We ran r²SCAN on HSE06 geometries on Sb on the Y site (SbY) in bixbyite Y2O3 (charge +1, spin 1/2, on the Y site with 6 O at a mean 2.28 Å, about C3 symmetry, nucleus: Y with 6 O at 2.24 to 2.36 Å, 3.52 Å from the atom with the most spin, mean of 3 alike) (remark: this charge is never the stable one; the isotropic part lacks core polarization) and found that its ⁸⁹Y Fermi contact coupling a_iso is -1.29 MHz and its A_dip(⁸⁹Y) (A∥ = A_iso + 2A_dip) is 0.09 MHz. When the Y-Y pair (YHf–YHf) in baddeleyite-type HfO2 (charge -1, spin 1/2, about C1 symmetry, nucleus: Y with 7 O at 2.17 to 2.31 Å, part of the defect, 2.26 Å from the atom with the most spin) is calculated with DD-PBE0 on HSE06 geometries (remark: a lower, rearranged state exists; the isotropic part lacks core polarization), the ⁸⁹Y Fermi contact coupling a_iso is 3.93 MHz and the A_dip(⁸⁹Y) (A∥ = A_iso + 2A_dip) is -0.29 MHz.